Computed values

When molybdenum at the tungsten position (MoW) in WMnFe4 in F-43m, no. 216 (1 in every 4 substituted) is calculated with PBEsol+DMFT, the largest lasting moment of a d shell in the paramagnet is 3.430 μB and the largest instantaneous moment of a d shell is 3.628 μB.
We ran HSE06 on Sr2ZnSb2 in Cmc21 and found that its calculated smallest direct gap is 1.077 eV.
When tantalum at the platinum position (TaPt) in platinum ditelluride (PtTe2) in P-3m1, no. 164 (1 in every 9 substituted) is calculated with r²SCAN (remark: doubtful: it relaxed to a cell whose proportions differ from the given one's by over 8%), the substitution energy is 1.11 eV.
When a neutral nitrogen vacancy (VN) (site 1 of 2) in Ga6N2P3As in P3m1, no. 156 (periodic cell with 36 atoms) is calculated with HSEsol (remark: doubtful), the net spin moment of the cell is 1 μB.
We ran LDA on Cu2NiAlTe4 in I-42m, no. 121 and found that its calculated band gap is 0.00 eV.
We ran HSE03 on the (110) surface plane of FePt4Zn in P4/mmm, no. 123 (5.8 Å thin film) and found that its net magnetic moment is 0.74 μB/atom.
When the (110) surface of ZrAgZn2 in Fm-3m (9.0 Å film) is calculated with HSE06, the work function is 4.24 eV.
We ran r2SCAN+rVV10 on the (110) surface plane of TiRuRhAl in F-43m, no. 216 (10.6 Å thin film) and found that its density of states within about 0.2 eV of the Fermi level is 0.470 states/eV per atom.